{"formula": "a parallel bilayer of SnS2 on GaSe midway between AbbA BcA and AbbA CaB stacking", "case": "sites lettered from the bottom, anions in capitals, strained to a common lattice", "xc": "DFT-LDA", "remark": "not checked against measurements", "ΔE relative to the AbbA BcA configuration [meV per unit cell]": 22.08, "van der Waals gap (distance between facing atomic planes) [angstrom]": 3.087, "potential step (top vacuum minus bottom vacuum) [mV]": -101.5}
{"formula": "Ru", "sg": "P63/mmc", "case": "free-standing 1.07 nm thick (0001) film, 5 atomic layers, with 7.9 Cl atoms/nm² adsorbed in an ordered layer on the top face", "xc": "PBEsol on rescaled r2SCAN geometries", "remark": "not checked against measurements; the adsorbed atoms are so close that they probably repel and overlap", "adsorption energy per Cl atom relative to ½ Cl₂ (negative = bound, no ZPE) [eV]": -1.86}
{"formula": "OH-terminated amorphous SiO₂ (4.1 OH nm⁻²)", "case": "reaction Ru(tmm)(CO)3 → Ru(tmm)(CO)2* + CO (Ru(tmm)(CO)3 = tricarbonyl(trimethylenemethane)ruthenium) at a full inhibitor layer of 1,2,4-triazole (bound by triazole + OH* → C2H2N3* + H2O; 3.4 per nm²), less one molecule per cell,, 1.45 nm² surface unit cell", "xc": "r2SCAN+rVV10", "remark": "one patch of a glass that a learned potential made; the slab has a lower form", "qB(reacting O, TS) from Bader charge analysis [e]": -1.67, "qB(reacting Ru, TS) from Bader charge analysis [e]": 0.84, "qB(reacting C, TS) from Bader charge analysis [e]": 1.15}
{"formula": "α-SnO", "sg": "P4/nmm", "case": "Cr on Sn's site", "xc": "DD-RSH-CAM", "nearest-neighbour Cr–O distance, charge state 0 [angstrom]": 2.00, "Cr off-site displacement, q = 0 [angstrom]": 0.73}